K2OsO2Br2Cl2 (Fmmm)
functional: MACE-MPA-0+D3(BJ) (machine-learned potential)
volume per atom: 26.8 A^3/atom

NaLi2VS2Se2 (Cmm2)
functional: vdW-DF2
volume per atom: 32.1 A^3/atom

Ti₃RuAl₃Sn₂ intermetallic (P-62m)
functional: MACE-MPA-0 (machine-learned potential)
volume per atom: 17.8 A^3/atom

SnMoS2Te2 (P-6m2)
functional: r²SCAN+rVV10
volume per atom: 24.0 A^3/atom

Ga3AlP2As2 (R3m)
functional: r²SCAN+D4
volume per atom: 21.3 A^3/atom

Ti₂ZrNi intermetallic (P4/mmm)
functional: mBEEF
volume per atom: 16.4 A^3/atom

ScGeNO₂ (Imma)
functional: GGA-PBEsol
volume per atom: 10.0 A^3/atom

SrRhCoAs₂ (strontium rhodium cobalt arsenide) (I-4m2)
functional: GGA-PBEsol
volume per atom: 18.4 A^3/atom

Ca₂ICl₃ (Cm)
functional: LDA
volume per atom: 29.3 A^3/atom

Ag2In2SeTe3 (C2)
functional: PET-OMAD-S (machine-learned potential)
volume per atom: 31.6 A^3/atom

Hf2MoC3 (C2/m)
functional: HSE
volume per atom: 11.6 A^3/atom

beta-HfMo2O8 (C2/c), +3% uniaxial strain along [100]
functional: PET-OMat-S (machine-learned potential)
volume per atom: 13.3 A^3/atom

HfSi5C6 (R3), -3% biaxial strain in the (0001) plane
functional: r²SCAN
volume per atom: 10.7 A^3/atom

K₃InBr₄ (potassium indium bromide) (I4/mmm), under biaxial strain of +1.2% in the (001) plane
functional: PET-OMat-S (machine-learned potential)
volume per atom: 38.4 A^3/atom

CsCl-type titanium aluminide
functional: EAM (force field)
volume per atom: 17.6 A^3/atom

Li₂HfI₆ (lithium hafnium iodide) (P-31m)
functional: PET-OMAD-S+D3(BJ) (machine-learned potential)
volume per atom: 29.8 A^3/atom